Computed values

ScRuB2 (space group Pnma, #62) was studied in DFT (r2SCAN), where its reflectance at 450 nm equals 46 %, its reflectance at 550 nm equals 51 %, its reflectance at 633 nm equals 52 % and its reflectance at 650 nm equals 53 %. Within r2SCAN+rVV10, C6H8O4 (space group P1, #1) is found to have a number of 2p electrons per carbon atom in filled states of 2.5, a barycentre of the filled part of the C 2p band referenced to the valence band edge Ev of -4.95 eV, a number of 1s electrons per hydrogen atom in filled states of 0.6, a barycentre of the filled part of the H 1s band referenced to the valence band edge Ev of -5.40 eV, a number of 2p electrons per oxygen atom in filled states of 4.6 and a barycentre of the filled part of the O 2p band referenced to the valence band edge Ev of -3.54 eV. Within DFT (r2SCAN), Sc2Rh2Ga3Ge (space group Cm, #8) is found to have a bulk resistivity times mean free path along the axis where the product is largest of 19.5 ×10⁻¹⁶ Ω m². Within DFT (r2SCAN), Ca2ZnGa2 (space group C2/m) is found to have a single-crystal elastic constant C44 of 38.5 GPa, a single-crystal elastic constant C55 of 28.5 GPa, a single-crystal elastic constant C66 of 32.3 GPa, a single-crystal elastic constant C15 of -2.6 GPa, a single-crystal elastic constant C25 of 4.3 GPa and a single-crystal elastic constant C35 of 3.1 GPa.